First-principles data

PtCuO₂ in P2/m | HSE06 | calculated smallest direct gap 1.400 eV